{"formula": "Pd3PtGe2Si2", "sg": "Pm", "xc": "PET-MAD-S 1.6 (machine-learned potential)", "cell volume per atom [Å3/atom]": 15.6}
{"formula": "SnGe", "sg": "P63mc", "xc": "MACE-MPA-0 (machine-learned potential)", "cell volume per atom [Å3/atom]": 28.6}